First-principles data

orthorhombic BiSbSe3 (space group Pnma, No. 62)
functional: r2SCAN+rVV10
V/N: 28.3 A^3/atom

Th2OsSb (space group P2_1/m, No. 11)
functional: r2SCAN+rVV10
shear modulus G: 39 GPa
Young modulus: 104 GPa